Computed values

formula & symmetry & system & theory & remark & result \\
\hline
PtPdSr6Ba4 & C2/m & - & PBEsol & doubtful: it relaxed to a cell whose proportions differ from the given one's by over 8% & calculated band gap 0.00 eV \\
ordered Mg0.2Hg0.6Zn0.2Te & R3m & -1.2% [11-20] uniaxial strain & PBEsol & - & min. optical phonon freq. at Γ (imag. as negative) 16.68 1/cm \\
GeC & R-3m & -1.5% biaxial strain in the (0001) plane, other dimensions held & HSE12s & - & calculated minimum direct energy gap 3.009 eV \\
ZnHgCdSe3 & Cm & - & DD-r²SCANH & - & calculated band gap 1.22 eV \\